Calculated properties

1. SnSi4Ge5 in I-4, +2% uniaxial strain along [100], other dimensions held: GLLB-SC reciprocal of the direction-averaged inverse hole effective mass 0.136 mₑ
2. Sn$_3$Ge$_3$N$_8$ in C2, #5, uniaxially strained by +1% along [100]: RPBE (remark: doubtful) reciprocal of the direction-averaged inverse hole effective mass 1.554 mₑ
3. Cd$_2$Zn$_2$S$_3$Se in P3m1, #156: SCAN reciprocal of the direction-averaged inverse hole effective mass 0.387 mₑ
4. HfZr$_2$SnO$_8$ in Amm2, #38: PBE (remark: doubtful) reciprocal of the direction-averaged inverse hole effective mass 1.587 mₑ
5. HfZrO$_4$ (HZO) in Pban, #50: PBEsol (remark: doubtful) reciprocal of the direction-averaged inverse hole effective mass 1.746 mₑ
6. Pb$_2$SeTe in Pm, #6, (010) biaxial strain, ε = +3%: MS2 reciprocal of the direction-averaged inverse hole effective mass 0.237 mₑ, mean in-plane normal stress in the tension-positive convention 1.921 GPa
7. SiO$_2$ (silica) in P6$_2$22, #180: optB88-vdW (remark: doubtful) reciprocal of the direction-averaged inverse hole effective mass 3.056 mₑ
8. BaPbN$_2$C$_2$S$_2$Cl$_2$ in Pm, #6, uniaxially strained by -2.4% along [010]: LDA (remark: doubtful) reciprocal of the direction-averaged inverse hole effective mass 0.962 mₑ
9. Bi$_5$SbTe$_9$, nanosheet, biaxial strain ε$_∥$ = -1%: PBEsol+D3(BJ) reciprocal of the direction-averaged inverse hole effective mass 0.848 mₑ
10. NaScHf$_2$O$_6$ in I$\bar{4}$2m, #121: BLYP reciprocal of the direction-averaged inverse hole effective mass 1.251 mₑ
11. Mg$_2$CdZn$_2$O$_5$ in R3m, #160, (10$\bar{1}$0) biaxial strain, ε = +1.5%: LDA reciprocal of the direction-averaged inverse hole effective mass 0.501 mₑ, E(ε) − E(0) 3.154 meV per atom, mean in-plane normal stress in the tension-positive convention 2.754 GPa
12. KLaTi$_2$O$_6$ in P4/mmm, #123: WC (remark: doubtful) reciprocal of the direction-averaged inverse hole effective mass 1.377 mₑ
13. CaF2 in Pnma, -1% uniaxial strain along [010]: PBEsol reciprocal of the direction-averaged inverse hole effective mass 2.133 mₑ, E(ε) − E(0) 0.443 meV per atom, tension-positive uniaxial stress -1.011 GPa
14. YInAlN$_3$ in P2$_1$, #4, under +2.4% shear between [100] and [010]: PBE (remark: doubtful) reciprocal of the direction-averaged inverse hole effective mass 1.892 mₑ
15. Ga2PF in R3m: PBE reciprocal of the direction-averaged inverse hole effective mass 0.118 mₑ
16. Y$_2$In$_5$N$_7$ in R$\bar{3}$m, #166: PBEsol (remark: doubtful) reciprocal of the direction-averaged inverse hole effective mass 0.420 mₑ